## Hf4AuC2S [P-6m2]
optB88-vdW results
density of states N(E) averaged over approximately EF ± 0.4 eV: 0.424 states/eV per atom

## monoclinic Ge4 Hf1 O8 Sn1 [P2/m, #10], neutral Ge vacancy defect (site 2 of 2), 42-atom supercell
DD-RSH-CAM results
remark: doubtful
calculated largest gap near EF: 1.266 eV

## In7GaS8 [Cm]
rev-vdW-DF2 results
CBM effective mass: 0.13 m₀

## orthorhombic Co1 Fe1 Ni1 Ru1 [Fmmm, #69]
PET-OMat-S (machine-learned potential) results
isotropic aggregate VS: 3.154 km s⁻¹
elastic-constant Debye temperature TD: 457.9 K

## rhombohedral S7 Se1 Sn3 Ti1 [R3m, #160], I dopant on a S site (site 3 of 3), sublattice concentration 1/14
DFT-r2SCAN results
calculated largest gap near EF: 0.558 eV
calculated gap between the highest occupied and lowest unoccupied levels: 0.000 eV

## trigonal Ca1 O6 Te1 Zr1 [P312, #149], H dopant on an O site, sublattice concentration 1/18
r2SCAN+D3(BJ)-ATM results
substitutional energy: 4.43 eV

## Mg4La5Al [P4/mmm], (110) surface, 8.2 Å film
BLYP results
calculated electronic band gap: 0.00 eV

## tetragonal Ge1 Ni1 Ru2 Si2 [P4/mmm, #123], (110) face, t_film = 6.3 Å
DFT-r2SCAN results
density of states N(E) averaged over approximately EF ± 0.2 eV: 0.459 states/eV per atom